Simulation summary

We ran PET-MAD-S 1.6 (machine-learned potential) on BaZn2 (space group No. 74) and found that its volume per atom is 25.6 Å³ per atom. When ordered Cs1.5Rb0.5TlCl5 (space group No. 25) is calculated with HSE06, the volume per atom is 37.9 Å³ per atom.